Calculations on VNi15Sn4 in P4/mmm with DFT (r2SCAN) yield an electric field gradient (EFG) Vzz at vanadium nuclei of 1.40 ×10²¹ V/m², an electric field gradient asymmetry η at the vanadium nucleus of 0.00, an unsigned quadrupole coupling constant (QCC) of V of 1.76 MHz and a maximum vanadium nuclear quadrupole resonance (NQR) frequency of 0.378 MHz.
Calculations on Zr4SiC2 in Cmcm, No. 63 with DFT (r2SCAN) yield an electric field gradient (EFG) Vzz at silicon nuclei of 0.69 ×10²¹ V/m², an electric field gradient asymmetry η at the silicon nucleus of 0.82, an electric field gradient (EFG) Vzz at carbon nuclei of -0.58 ×10²¹ V/m² and an electric field gradient asymmetry η at the carbon nucleus of 0.26.
Calculations on C2H6Cd in P21/c, No. 14 with r2SCAN+rVV10 yield an electric field gradient (EFG) Vzz at cadmium nuclei of -52.3 ×10²¹ V/m² and an electric field gradient asymmetry η at the cadmium nucleus of 0.07.
With DFT (r2SCAN), we obtain for Pt4La4Ca in I4/m, No. 87 an electric field gradient (EFG) Vzz at calcium nuclei of 3.70 ×10²¹ V/m², an electric field gradient asymmetry η at the calcium nucleus of 0.00, an unsigned quadrupole coupling constant (QCC) of Ca of 3.65 MHz, a maximum calcium nuclear quadrupole resonance (NQR) frequency of 0.783 MHz, an electric field gradient (EFG) Vzz at lanthanum nuclei of 5.34 ×10²¹ V/m² and an electric field gradient asymmetry η at the lanthanum nucleus of 0.05.
With r2SCAN+rVV10, we obtain for ScAuSrTe3 in Cmcm, No. 63 an electric field gradient (EFG) Vzz at strontium nuclei of -1.30 ×10²¹ V/m², an electric field gradient asymmetry η at the strontium nucleus of 0.87, an unsigned quadrupole coupling constant (QCC) of Sr of 9.62 MHz, a maximum strontium nuclear quadrupole resonance (NQR) frequency of 1.50 MHz, an electric field gradient (EFG) Vzz at scandium nuclei of 1.77 ×10²¹ V/m² and an electric field gradient asymmetry η at the scandium nucleus of 0.64.
Calculations on SnAlRu2 in P4/mmm, No. 123 with DFT (r2SCAN) yield an electric field gradient (EFG) Vzz at ruthenium nuclei of -1.82 ×10²¹ V/m², an electric field gradient asymmetry η at the ruthenium nucleus of 0.19, an unsigned quadrupole coupling constant (QCC) of Ru of 20.2 MHz, a maximum ruthenium nuclear quadrupole resonance (NQR) frequency of 6.02 MHz, an electric field gradient (EFG) Vzz at aluminum nuclei of -0.53 ×10²¹ V/m² and an electric field gradient asymmetry η at the aluminum nucleus of 0.00.
With DFT (r2SCAN), we obtain for Bi2Ag9Sr in R-3m, No. 166 an electric field gradient (EFG) Vzz at strontium nuclei of 2.10 ×10²¹ V/m², an electric field gradient asymmetry η at the strontium nucleus of 0.00, an unsigned quadrupole coupling constant (QCC) of Sr of 15.5 MHz, a maximum strontium nuclear quadrupole resonance (NQR) frequency of 2.58 MHz, an electric field gradient (EFG) Vzz at bismuth nuclei of -24.6 ×10²¹ V/m² and an electric field gradient asymmetry η at the bismuth nucleus of 0.00.
Calculations on TiEuO3Cl in C2/m, No. 12 with DFT (r2SCAN) yield an electric field gradient (EFG) Vzz at titanium nuclei of 3.68 ×10²¹ V/m², an electric field gradient asymmetry η at the titanium nucleus of 0.47, an unsigned quadrupole coupling constant (QCC) of Ti of 22.0 MHz, a maximum titanium nuclear quadrupole resonance (NQR) frequency of 4.60 MHz, an electric field gradient (EFG) Vzz at chlorine nuclei of 2.42 ×10²¹ V/m² and an electric field gradient asymmetry η at the chlorine nucleus of 0.62.
Calculations on InRhNiLa in Pmma, No. 51 with DFT (r2SCAN) yield an electric field gradient (EFG) Vzz at lanthanum nuclei of -3.05 ×10²¹ V/m², an electric field gradient asymmetry η at the lanthanum nucleus of 0.21, an unsigned quadrupole coupling constant (QCC) of La of 15.2 MHz, a maximum lanthanum nuclear quadrupole resonance (NQR) frequency of 3.24 MHz, an electric field gradient (EFG) Vzz at nickel nuclei of -3.67 ×10²¹ V/m² and an electric field gradient asymmetry η at the nickel nucleus of 0.18.
Calculations on C18H14F4I2N4 in C2/m, No. 12 with r2SCAN+rVV10 yield an electric field gradient (EFG) Vzz at nitrogen nuclei of -9.12 ×10²¹ V/m², an electric field gradient asymmetry η at the nitrogen nucleus of 0.19, an unsigned quadrupole coupling constant (QCC) of N of 4.51 MHz, a maximum nitrogen nuclear quadrupole resonance (NQR) frequency of 3.59 MHz, an electric field gradient (EFG) Vzz at iodine nuclei of 134 ×10²¹ V/m² and an electric field gradient asymmetry η at the iodine nucleus of 0.14.
Calculations on Rh9Fe2Mn in P4/mmm, No. 123 with DFT (r2SCAN) yield an electric field gradient (EFG) Vzz at manganese nuclei of -0.47 ×10²¹ V/m², an electric field gradient asymmetry η at the manganese nucleus of 0.00, an unsigned quadrupole coupling constant (QCC) of Mn of 3.72 MHz, a maximum manganese nuclear quadrupole resonance (NQR) frequency of 1.11 MHz, an electric field gradient (EFG) Vzz at iron nuclei of -0.66 ×10²¹ V/m² and an electric field gradient asymmetry η at the iron nucleus of 0.00.
Calculations on C6H4AgN3O3 in P21/c, No. 14 with r2SCAN+rVV10 yield an electric field gradient (EFG) Vzz at silver nuclei of -9.70 ×10²¹ V/m² and an electric field gradient asymmetry η at the silver nucleus of 0.09.
Calculations on selenium monosulfide (SeS) in Fddd, No. 70 with r2SCAN+rVV10 yield an electric field gradient (EFG) Vzz at selenium nuclei of -62.4 ×10²¹ V/m², an electric field gradient asymmetry η at the selenium nucleus of 0.48, an electric field gradient (EFG) Vzz at sulfur nuclei of -25.2 ×10²¹ V/m², an electric field gradient asymmetry η at the sulfur nucleus of 0.61, an unsigned quadrupole coupling constant (QCC) of S of 42.3 MHz and a maximum sulfur nuclear quadrupole resonance (NQR) frequency of 22.4 MHz.
With r2SCAN+U+rVV10, we obtain for VK2Br4Cl2 in C2/m, No. 12 an electric field gradient (EFG) Vzz at chlorine nuclei of 8.77 ×10²¹ V/m², an electric field gradient asymmetry η at the chlorine nucleus of 0.04, an unsigned quadrupole coupling constant (QCC) of Cl of 17.3 MHz and a maximum chlorine nuclear quadrupole resonance (NQR) frequency of 8.66 MHz.
Calculations on NiBa4O6 in R-3c, No. 167 with r2SCAN+U yield an electric field gradient (EFG) Vzz at nickel nuclei of -0.40 ×10²¹ V/m², an electric field gradient asymmetry η at the nickel nucleus of 0.00, an unsigned quadrupole coupling constant (QCC) of Ni of 1.56 MHz, a maximum nickel nuclear quadrupole resonance (NQR) frequency of 0.778 MHz, an electric field gradient (EFG) Vzz at oxygen nuclei of 13.1 ×10²¹ V/m² and an electric field gradient asymmetry η at the oxygen nucleus of 0.14.
Calculations on CuK3O2 in P41212, No. 92 with DFT (r2SCAN) yield an electric field gradient (EFG) Vzz at copper nuclei of -11.1 ×10²¹ V/m², an electric field gradient asymmetry η at the copper nucleus of 0.04, an unsigned quadrupole coupling constant (QCC) of Cu of 58.8 MHz and a maximum copper nuclear quadrupole resonance (NQR) frequency of 29.4 MHz.
Calculations on Pd3Se in Cmcm, No. 63 with DFT (r2SCAN) yield an electric field gradient (EFG) Vzz at selenium nuclei of 6.86 ×10²¹ V/m² and an electric field gradient asymmetry η at the selenium nucleus of 0.36.
Calculations on C7H7AsO4 in P21/c, No. 14 with r2SCAN+rVV10 yield an electric field gradient (EFG) Vzz at arsenic nuclei of -41.0 ×10²¹ V/m², an electric field gradient asymmetry η at the arsenic nucleus of 0.72, an unsigned quadrupole coupling constant (QCC) of As of 308 MHz and a maximum arsenic nuclear quadrupole resonance (NQR) frequency of 167 MHz.
With r2SCAN+rVV10, we obtain for Rb4GeSiSe6 in Cm an electric field gradient (EFG) Vzz at germanium nuclei of -8.17 ×10²¹ V/m², an electric field gradient asymmetry η at the germanium nucleus of 0.64, an unsigned quadrupole coupling constant (QCC) of Ge of 38.7 MHz, a maximum germanium nuclear quadrupole resonance (NQR) frequency of 6.23 MHz, an electric field gradient (EFG) Vzz at silicon nuclei of -3.10 ×10²¹ V/m² and an electric field gradient asymmetry η at the silicon nucleus of 0.75.
With DFT (r2SCAN), we obtain for IrRhNiFe in Pmm2, No. 25 an electric field gradient (EFG) Vzz at iron nuclei of -1.69 ×10²¹ V/m², an electric field gradient asymmetry η at the iron nucleus of 0.44, an electric field gradient (EFG) Vzz at nickel nuclei of -1.50 ×10²¹ V/m², an electric field gradient asymmetry η at the nickel nucleus of 0.62, an unsigned quadrupole coupling constant (QCC) of Ni of 5.89 MHz and a maximum nickel nuclear quadrupole resonance (NQR) frequency of 3.13 MHz.
With DFT (r2SCAN), we obtain for Ga3Pt2PdSc3 in P-62m, No. 189 an electric field gradient (EFG) Vzz at scandium nuclei of 2.45 ×10²¹ V/m², an electric field gradient asymmetry η at the scandium nucleus of 0.11, an unsigned quadrupole coupling constant (QCC) of Sc of 13.0 MHz, a maximum scandium nuclear quadrupole resonance (NQR) frequency of 2.79 MHz, an electric field gradient (EFG) Vzz at palladium nuclei of 5.92 ×10²¹ V/m² and an electric field gradient asymmetry η at the palladium nucleus of 0.00.
With DFT (r2SCAN), we obtain for HfNd2S5 in Pnma, No. 62 an electric field gradient (EFG) Vzz at hafnium nuclei of -12.3 ×10²¹ V/m², an electric field gradient asymmetry η at the hafnium nucleus of 0.78, an unsigned quadrupole coupling constant (QCC) of Hf of 1001 MHz and a maximum hafnium nuclear quadrupole resonance (NQR) frequency of 200 MHz.
Calculations on Sn4Ag4La3 in Immm, No. 71 with DFT (r2SCAN) yield an electric field gradient (EFG) Vzz at silver nuclei of -2.98 ×10²¹ V/m² and an electric field gradient asymmetry η at the silver nucleus of 0.46.
Calculations on CaLi2SiS4 in I-42m, No. 121 with DFT (r2SCAN) yield an electric field gradient (EFG) Vzz at lithium nuclei of 0.20 ×10²¹ V/m², an electric field gradient asymmetry η at the lithium nucleus of 0.00, an unsigned quadrupole coupling constant (QCC) of Li of 0.193 MHz, a maximum lithium nuclear quadrupole resonance (NQR) frequency of 0.097 MHz, an electric field gradient (EFG) Vzz at calcium nuclei of -0.63 ×10²¹ V/m² and an electric field gradient asymmetry η at the calcium nucleus of 0.00.
Calculations on InHgPuSb in Pmmm, No. 47 with r2SCAN+rVV10 yield an electric field gradient (EFG) Vzz at indium nuclei of 12.2 ×10²¹ V/m², an electric field gradient asymmetry η at the indium nucleus of 0.44, an unsigned quadrupole coupling constant (QCC) of In of 228 MHz, a maximum indium nuclear quadrupole resonance (NQR) frequency of 37.4 MHz, an electric field gradient (EFG) Vzz at antimony nuclei of 34.5 ×10²¹ V/m² and an electric field gradient asymmetry η at the antimony nucleus of 0.24.
Calculations on C10H26Cl2MgN6O8 in P-1, No. 2 with r2SCAN+rVV10 yield an electric field gradient (EFG) Vzz at magnesium nuclei of 0.28 ×10²¹ V/m², an electric field gradient asymmetry η at the magnesium nucleus of 0.59, an unsigned quadrupole coupling constant (QCC) of Mg of 1.34 MHz, a maximum magnesium nuclear quadrupole resonance (NQR) frequency of 0.380 MHz, an electric field gradient (EFG) Vzz at chlorine nuclei of 2.07 ×10²¹ V/m² and an electric field gradient asymmetry η at the chlorine nucleus of 0.87.
With DFT (r2SCAN), we obtain for BaMgCu2Si2 in P-3m1 an electric field gradient (EFG) Vzz at silicon nuclei of 2.47 ×10²¹ V/m² and an electric field gradient asymmetry η at the silicon nucleus of 0.00.
With DFT (r2SCAN), we obtain for Ir2MnTi in P4/mmm, No. 123 an electric field gradient (EFG) Vzz at titanium nuclei of -1.22 ×10²¹ V/m², an electric field gradient asymmetry η at the titanium nucleus of 0.06, an unsigned quadrupole coupling constant (QCC) of Ti of 7.30 MHz, a maximum titanium nuclear quadrupole resonance (NQR) frequency of 1.56 MHz, an electric field gradient (EFG) Vzz at manganese nuclei of 1.03 ×10²¹ V/m² and an electric field gradient asymmetry η at the manganese nucleus of 0.01.
Calculations on CdBaSbI in R-3m, No. 166 with r2SCAN+rVV10 yield an electric field gradient (EFG) Vzz at antimony nuclei of -7.32 ×10²¹ V/m², an electric field gradient asymmetry η at the antimony nucleus of 0.00, an unsigned quadrupole coupling constant (QCC) of Sb of 96.1 MHz, a maximum antimony nuclear quadrupole resonance (NQR) frequency of 28.8 MHz, an electric field gradient (EFG) Vzz at iodine nuclei of 0.92 ×10²¹ V/m² and an electric field gradient asymmetry η at the iodine nucleus of 0.00.
Calculations on HfY2K2Te6 in C2/m, No. 12 with r2SCAN+rVV10 yield an electric field gradient (EFG) Vzz at potassium nuclei of -0.90 ×10²¹ V/m², an electric field gradient asymmetry η at the potassium nucleus of 0.21, an unsigned quadrupole coupling constant (QCC) of K of 1.32 MHz, a maximum potassium nuclear quadrupole resonance (NQR) frequency of 0.663 MHz, an electric field gradient (EFG) Vzz at yttrium nuclei of -0.63 ×10²¹ V/m² and an electric field gradient asymmetry η at the yttrium nucleus of 0.66.
With DFT (r2SCAN), we obtain for SrYF5 in P4/mmm an electric field gradient (EFG) Vzz at strontium nuclei of 1.52 ×10²¹ V/m², an electric field gradient asymmetry η at the strontium nucleus of 0.00, an unsigned quadrupole coupling constant (QCC) of Sr of 11.2 MHz, a maximum strontium nuclear quadrupole resonance (NQR) frequency of 1.87 MHz, an electric field gradient (EFG) Vzz at yttrium nuclei of 1.74 ×10²¹ V/m² and an electric field gradient asymmetry η at the yttrium nucleus of 0.00.
With DFT (r2SCAN), we obtain for LaC2IO6 in C2/c, No. 15 an electric field gradient (EFG) Vzz at iodine nuclei of 208 ×10²¹ V/m², an electric field gradient asymmetry η at the iodine nucleus of 0.00, an unsigned quadrupole coupling constant (QCC) of I of 3455 MHz and a maximum iodine nuclear quadrupole resonance (NQR) frequency of 1037 MHz.